DFT results

With r²SCAN+rVV10, we obtain for the reaction NH2(g) + H* → NH3(g) (abstraction by a radical) at a surface Ga atom on GaN(0001) surface with hydrogen adatoms (0.75 ML H coverage, 1.05 nm² surface cell) a d(N–H) at the TS (bond formed) of 2.17 angstrom, a TS bond length of the Ga–H bond that is cleaved of 1.63 angstrom and a lower bound on the magnitude of the imaginary frequency at the transition state of 170 cm-1. With r²SCAN+rVV10, we obtain for the etch step (*N)SiF3 + H(g) → *NH + SiF3(g) (H• breaking the last Si-N back bond, from the N side; once the site has reacted with 2 HF) on a-Si₃N₄ (4.3 F nm⁻², 4.3 NH nm⁻²) (at a site with one Si that starts bonded to F at 1.57, F at 1.58, F at 1.58 and N at 1.67 Å, whose 1.67 Å bond breaks, 1.16 nm² cell) (remark: one patch of a glass that a learned potential made; one site of one small amorphous model; the surface is metastable, as it has a lower form) a N-H distance at the transition state (a bond that the reaction forms) of 1.29 Å, a scissile Si–N bond length in the transition structure of 1.94 angstrom and a transition-state imaginary frequency ν‡ (lower limit) of 1262 cm-1.